Calculated properties

[ωB97X-D3(BJ)] gaseous AsH(NEt2)2⁺, doublet, cation of: bis(diethylamino)arsine: lowest Hirshfeld spin population on one diethylamido ligand = 0.01, highest Hirshfeld spin population on one diethylamido ligand = 0.87